Calculated properties

| crystal | symmetry | theory | result |
|---|---|---|---|
| Au3PS4 | #215 | PBEsol | lowest zone-center optical phonon frequency (negative if imaginary) -26.92 cm-1 |
| MgPbSe2 | #59 | vdW-DF3-opt2 | calculated Eg^dir 1.339 eV |